When the first transition state in the aqueous cleavage of the Hf-O bond of Hf(OH)3-OAl(OH)2(H2O) (a cluster model of doped or mixed HfO2) by H3PO4 (3 further explicit waters, etchant at 1 mol/L, a path on which the metal first binds the new group; at this point: Hf-O forms) is calculated with B3LYP-D4/C-PCM, the interatomic distance r(Hf-O) for the bond to the departing group is 2.175 Å, the imag. freq. (abs. value) is 93 1/cm, the d(Hf–O) of the forming bond is 3.101 Å and the angle θ between the incipient bond and the bond to the leaving group (LG) is 78 deg.

When the transition state of the gas-phase reaction Hf(CH3O)(MeCp)2(CH3) + cyclo[OSiH2OSiH2OSiH2] → Hf(OSiH2OSiH2OSiH2OCH3)(MeCp)2(CH3) (singlet path; second reactant: a molecular model of a siloxane ring of three Si; surface modeled: silica) is calculated with ωB97X-D3(BJ), the length of the breaking Hf–O bond is 2.27 Å, the bond order (Mayer) of the Hf–O bond undergoing cleavage is 0.35, the length of the breaking Si–O bond is 1.85 Å, the bond order (Mayer) of the Si–O bond undergoing cleavage is 0.69, the bond-forming Hf···O distance is 2.22 Å and the Hf–O Mayer bond order (forming bond) is 0.36.